With DFT-PBEsol, we obtain for Ca2Zn3SSe4 (R3m) a formation energy per atom of -1.03 eV per atom.

With HSE06+D3(BJ), we obtain for orthorhombic Sb4Se3 (Pnma) a formation energy per atom of -0.08 eV per atom.

Calculations on tetragonal Fe5MnP (P4/mmm) with DFT-r2SCAN (remark: doubtful: it relaxed to a cell whose proportions differ from the given one's by over 8%) yield a formation energy per atom of 0.03 eV per atom.

Calculations on orthorhombic ordered Ti3Te0.5Se1.5 (Amm2) with DFT (LDA) (remark: doubtful: it includes the strain energy of another functional's geometry) yield a formation energy per atom of -0.88 eV per atom.